compound & space group & system & functional & remark & ΔE$_{sub}$ [eV] \\
\hline
galena (lead sulfide) & No. 225 & N substitutional on S (NS), 1 in every 16 substituted & DFT-PBEsol & doubtful & 3.40 \\
4H-tin disulfide & - & Au substitutional on Sn (AuSn), 1 in every 18 substituted & DFT-PBEsol & doubtful: it includes the strain energy of another functional's geometry & 1.64 \\
Y5Ag2In & I4/mcm & Hg substituting for In, 1 in 4 & hybrid DFT (HSE06) & - & 0.28 \\
AlB2-type VB2 & P6/mmm & Cl substituting for B, 1 in 16 & hybrid DFT (HSE06) & - & 9.35 \\
hafnium triselenide (HfSe$_{3}$) & No. 11 & C substitutional on Se (CSe) (site 1 of 3), 1 in every 24 substituted & r2SCAN+D3(BJ)+SOC & doubtful: it includes the strain energy of another functional's geometry & 3.76 \\
Ti$_{2}$Te$_{3}$ & No. 148 & I substitutional on Te (ITe), 1 in every 18 substituted & r2SCAN+SOC & doubtful: it includes the strain energy of another functional's geometry & 0.29 \\
ZrTiMoCu & No. 216 & Mg substitutional on Ti (MgTi), 1 in every 8 substituted & DFT-PBEsol & doubtful & 0.96 \\
Ni$_{3}$Si$_{4}$ & No. 166 & Al substitutional on Si (AlSi) (6-fold site), 1 in every 16 substituted & hybrid DFT (HSE06) & - & -0.33 \\
Ca$_{5}$Ge$_{3}$ & No. 140 & Al substitutional on Ge (AlGe) (9-fold site), 1 in every 12 substituted & DFT (r2SCAN) & - & 1.69 \\
InGaS$_{3}$ & No. 169 & P substitutional on S (PS) (site 2 of 3), 1 in every 18 substituted & DFT (r2SCAN) & - & 2.20 \\
PdNi$_{4}$Cu$_{3}$ & No. 13 & Au substitutional on Cu (AuCu) (site 1 of 2), 1 in every 12 substituted & MACE-MPA-0 (machine-learned potential) & - & 0.30 \\
zinc blende lithium bromide & - & Te substitutional on Br (TeBr), 1 in every 27 substituted & r2SCAN+D3(BJ)-ATM & doubtful: the run may have ended in a false, metastable or unconverged electronic or spin state & 3.73 \\